At the r²SCAN level, LaNiP2 [I-4m2] shows a main component V_zz of the EFG tensor at La of 0.66 ×10²¹ V/m², a η_Q(La) of 0.00, an absolute value of eQV_zz/h at the lanthanum nucleus of 3.30 MHz, a highest La NQR frequency of 0.707 MHz, a main component V_zz of the EFG tensor at Ni of 1.57 ×10²¹ V/m² and a η_Q(Ni) of 0.00.
According to r2SCAN+U, Ce4NbO10 [R-3m] has a main component V_zz of the EFG tensor at Nb of -16.5 ×10²¹ V/m², a η_Q(Nb) of 0.01, an absolute value of eQV_zz/h at the niobium nucleus of 128 MHz and a highest Nb NQR frequency of 21.3 MHz.
At the r2SCAN+rVV10 level, AgC2N3 [Pnma] shows a main component V_zz of the EFG tensor at Ag of -20.8 ×10²¹ V/m² and a η_Q(Ag) of 0.22.
According to r²SCAN, Bi2ScO4F [P4/mmm] has a main component V_zz of the EFG tensor at F of -0.22 ×10²¹ V/m² and a η_Q(F) of 0.00.
At the r²SCAN level, Ag2Pd3O8 [C2/m] shows a main component V_zz of the EFG tensor at Ag of -7.52 ×10²¹ V/m² and a η_Q(Ag) of 0.03.
At the r²SCAN level, Ca4Al3Ge [Pmm2] shows a main component V_zz of the EFG tensor at Ge of -2.76 ×10²¹ V/m², a η_Q(Ge) of 0.86, an absolute value of eQV_zz/h at the germanium nucleus of 13.1 MHz and a highest Ge NQR frequency of 2.04 MHz.
At the r²SCAN level, ScCu2Ge2 [P4/nmm] shows a main component V_zz of the EFG tensor at Sc of 2.16 ×10²¹ V/m², a η_Q(Sc) of 0.00, an absolute value of eQV_zz/h at the scandium nucleus of 11.5 MHz and a highest Sc NQR frequency of 2.46 MHz.
According to r²SCAN, MgAg2Ga6 [P6/mmm] has a main component V_zz of the EFG tensor at Mg of -0.26 ×10²¹ V/m², a η_Q(Mg) of 0.00, an absolute value of eQV_zz/h at the magnesium nucleus of 1.27 MHz, a highest Mg NQR frequency of 0.382 MHz, a main component V_zz of the EFG tensor at Ag of -2.39 ×10²¹ V/m² and a η_Q(Ag) of 0.00.
According to r2SCAN+rVV10, RbYBeTe3 [Cmcm] has a main component V_zz of the EFG tensor at Be of -0.26 ×10²¹ V/m², a η_Q(Be) of 0.73, an absolute value of eQV_zz/h at the beryllium nucleus of 0.337 MHz and a highest Be NQR frequency of 0.183 MHz.
According to r²SCAN, Sc6Ni7Zn16 [Fm-3m] has a main component V_zz of the EFG tensor at Sc of 3.31 ×10²¹ V/m², a η_Q(Sc) of 0.00, an absolute value of eQV_zz/h at the scandium nucleus of 17.6 MHz and a highest Sc NQR frequency of 3.78 MHz.
According to r²SCAN, GdMn4Al8 [I4/mmm] has a main component V_zz of the EFG tensor at Gd of 9.66 ×10²¹ V/m², a η_Q(Gd) of 0.00, an absolute value of eQV_zz/h at the gadolinium nucleus of 297 MHz, a highest Gd NQR frequency of 148 MHz, a main component V_zz of the EFG tensor at Mn of -6.01 ×10²¹ V/m² and a η_Q(Mn) of 0.10.
According to r2SCAN+rVV10, KAcS2 [R-3m] has a main component V_zz of the EFG tensor at K of -0.63 ×10²¹ V/m², a η_Q(K) of 0.00, an absolute value of eQV_zz/h at the potassium nucleus of 0.918 MHz, a highest K NQR frequency of 0.459 MHz, a main component V_zz of the EFG tensor at Ac of 13.4 ×10²¹ V/m² and a η_Q(Ac) of 0.00.
At the r²SCAN level, Zn3InGa3 [P63/mmc] shows a main component V_zz of the EFG tensor at Zn of -1.34 ×10²¹ V/m², a η_Q(Zn) of 0.37, an absolute value of eQV_zz/h at the zinc nucleus of 3.94 MHz, a highest Zn NQR frequency of 1.15 MHz, a main component V_zz of the EFG tensor at In of -4.66 ×10²¹ V/m² and a η_Q(In) of 0.00.
According to r²SCAN, CaYCu2 [P4/mmm] has a main component V_zz of the EFG tensor at Ca of -1.36 ×10²¹ V/m², a η_Q(Ca) of 0.00, an absolute value of eQV_zz/h at the calcium nucleus of 1.34 MHz, a highest Ca NQR frequency of 0.287 MHz, a main component V_zz of the EFG tensor at Y of 1.80 ×10²¹ V/m² and a η_Q(Y) of 0.00.
At the r2SCAN+rVV10 level, C8H4Br2O2 [C2/c] shows a main component V_zz of the EFG tensor at O of 13.4 ×10²¹ V/m², a η_Q(O) of 0.10, an absolute value of eQV_zz/h at the oxygen nucleus of 8.29 MHz, a highest O NQR frequency of 2.48 MHz, a main component V_zz of the EFG tensor at Br of 77.8 ×10²¹ V/m² and a η_Q(Br) of 0.04.
According to r2SCAN+U, Fe5Cr(PO4)6 [R3] has a main component V_zz of the EFG tensor at Cr of 0.62 ×10²¹ V/m², a η_Q(Cr) of 0.00, an absolute value of eQV_zz/h at the chromium nucleus of 2.26 MHz and a highest Cr NQR frequency of 1.13 MHz.
According to r2SCAN+rVV10, ScI2Cl [C2/m] has a main component V_zz of the EFG tensor at Sc of 0.67 ×10²¹ V/m², a η_Q(Sc) of 0.46, an absolute value of eQV_zz/h at the scandium nucleus of 3.56 MHz, a highest Sc NQR frequency of 0.746 MHz, a main component V_zz of the EFG tensor at I of -20.1 ×10²¹ V/m² and a η_Q(I) of 0.19.
At the r²SCAN level, KMgCl3 [Pm-3m] shows a main component V_zz of the EFG tensor at K of 0.00 ×10²¹ V/m², a main component V_zz of the EFG tensor at Mg of 0.00 ×10²¹ V/m², a main component V_zz of the EFG tensor at Cl of 7.89 ×10²¹ V/m², a η_Q(Cl) of 0.00, an absolute value of eQV_zz/h at the chlorine nucleus of 15.6 MHz and a highest Cl NQR frequency of 7.80 MHz.
At the r2SCAN+rVV10 level, C14H14CdN2O5 [P-1] shows a main component V_zz of the EFG tensor at Cd of 6.38 ×10²¹ V/m² and a η_Q(Cd) of 0.18.
At the r2SCAN+rVV10 level, K2Cu2PuTe4 [C2/m] shows a main component V_zz of the EFG tensor at K of -0.67 ×10²¹ V/m², a η_Q(K) of 0.05, an absolute value of eQV_zz/h at the potassium nucleus of 0.971 MHz, a highest K NQR frequency of 0.485 MHz, a main component V_zz of the EFG tensor at Cu of -1.12 ×10²¹ V/m² and a η_Q(Cu) of 0.84.
At the r²SCAN level, Pd7Au [Fm-3m] shows a main component V_zz of the EFG tensor at Au of 0.00 ×10²¹ V/m².
At the r2SCAN+rVV10 level, TaS2 [R-3m] shows a main component V_zz of the EFG tensor at Ta of -15.9 ×10²¹ V/m², a η_Q(Ta) of 0.00, an absolute value of eQV_zz/h at the tantalum nucleus of 1220 MHz and a highest Ta NQR frequency of 261 MHz.
At the r²SCAN level, Ti4Nb2In2C [I4/mmm] shows a main component V_zz of the EFG tensor at Ti of -8.30 ×10²¹ V/m², a η_Q(Ti) of 0.04, an absolute value of eQV_zz/h at the titanium nucleus of 49.6 MHz, a highest Ti NQR frequency of 10.6 MHz, a main component V_zz of the EFG tensor at Nb of -16.9 ×10²¹ V/m² and a η_Q(Nb) of 0.00.
According to r2SCAN+U, CaZnV2O6 [P-1] has a main component V_zz of the EFG tensor at Ca of -2.33 ×10²¹ V/m², a η_Q(Ca) of 0.81, an absolute value of eQV_zz/h at the calcium nucleus of 2.30 MHz, a highest Ca NQR frequency of 0.459 MHz, a main component V_zz of the EFG tensor at Zn of -3.83 ×10²¹ V/m² and a η_Q(Zn) of 0.86.